Computed values

Calculations on MgCdZn4S6 (space group Cm) with MACE-MPA-0 (machine-learned potential) yield a volume of 21.6 Å³/atom.

Calculations on a neutral Ir monovacancy in Al₃Cu₂Ir₂Ru₃ (space group P1̄, triclinic) (supercell of 30 atoms) with DFT-PBEsol yield a density of states within about 0.4 eV of the Fermi level of 0.888 states/eV per atom.